Computed values

Na₂AgP (Cmcm, no. 63)
functional: HSEsol
formation energy: -0.4 eV/atom

S8O (Cmc21)
functional: r2SCAN+D4
formation energy: -0.1 eV/atom

Rb₂NaGdF₆ (I4/m, no. 87)
functional: r2SCAN meta-GGA
remark: the magnetic order is undecided
largest atomic moment: 6.83 μB
magnetisation: 0.46 T
lead of parallel spins over the best other order: 0.0 meV per magnetic atom

Pb₂Fe₂O₅ (I4̄m2, no. 119)
functional: r2SCAN+U
largest atomic moment: 3.64 μB
magnetisation: 0.00 T
lead of parallel spins over the best other order: -354 meV per magnetic atom

SnIr4Te7 (R3)
functional: optB86b-vdW
volume: 23 Å³/atom

MnGeCl₄ (Fdd2, no. 43)
functional: r2SCAN+U
density: 3.07 g/cm³
energy above competing phases: 66 meV/atom

CeZrSb (I4/mmm, no. 139)
functional: r2SCAN meta-GGA
largest atomic moment: 1.22 μB
magnetisation: 0.00 T
size of the spin polarisation at Fermi level: 0.0 %
lead of parallel spins over the best other order: -10 meV per magnetic atom

LiCrVCl₆ (Pnn2, no. 34)
functional: DFT (PBE)
largest atomic moment: 2.96 μB
magnetisation: 0.37 T
lead of parallel spins over the best other order: 18 meV per magnetic atom

Ac₂CuNiO₆ (Fm3̄m, no. 225)
functional: r2SCAN meta-GGA
net magnetic moment: 0.1 μB/atom

Au₂InAlSe₄ (I222, no. 23)
functional: HSE06 hybrid DFT
calculated band gap: 2.1 eV

KCoF₃ (I4/mcm, no. 140)
functional: r2SCAN meta-GGA
formation energy: -2.6 eV/atom

orthorhombic CsAgCl₂
functional: rev-vdW-DF2
calculated band gap: 2.3 eV
measured: optical gap 4.38 eV (powder, indirect, microcrystals grown with NaCl additive (Na/Ag = 0.5), Tauc plot)

Hf(TeO₃)F₂ (P1̄, no. 2)
functional: r2SCAN+rVV10
density: 5.80 g/cm³
cohesive energy: 5.53 eV/atom

Er2CuO4 (I4/mmm)
functional: r2SCAN meta-GGA
formation energy: -3.0 eV/atom

Ba₉Pd (P2₁/m, no. 11)
functional: r2SCAN meta-GGA
largest atomic moment: 0.28 μB
magnetisation: 0.00 T
size of the spin polarisation at Fermi level: 6 %

(C₄H₆O₄)(Br₂) (P1̄, no. 2)
functional: r2SCAN+D4
formation energy: -0.5 eV/atom